Simulation summary

With r²SCAN, we obtain for CaZr2Pt3 intermetallic in #123 a density of 11.12 g/cm³, a mean distance to the nearest neighbour of 2.868 Å, a lattice constant a of 3.408 Å, a lattice constant c of 10.38 Å and a mean distance from the Zr site to its 8 nearest neighbours of 2.845 Å.

With HSE06, we obtain for gallium telluride (Ga2Te5) in #87 (under +3.38% shear between [001] and [100]) a mean distance to the nearest neighbour of 2.696 Å, a shortest distance from Ga to its first shell of neighbours of 2.644 Å and a longest distance from Ga to its first shell of neighbours of 2.651 Å.

Calculations on LaSH in P-6m2 (at 6 GPa) with HSE06 yield a calculated smallest direct gap of 3.328 eV and a hole mass (harmonic mean over directions) of 0.371 m_e.

With r²SCAN, we obtain for Sc8Fe3RuPd4 in I4/mmm (+1% uniaxial strain along [001], other dimensions held) a mean distance to the nearest neighbour of 2.749 Å, a shortest distance from Pd to its first shell of neighbours of 2.842 Å and a longest distance from Pd to its first shell of neighbours of 3.237 Å.